[HSE06 hybrid DFT] AlN3ScY (#156): calculated bandgap = 1.26 eV
[PET-OMat-S+D3(BJ) (machine-learned potential)] Ta3VO10 (Pm), +0.8% biaxial strain in the (001) plane: E_strained − E_unstrained = 1.486 meV atom⁻¹, direction-averaged in-plane stress σip (positive for tension) = 1.981 GPa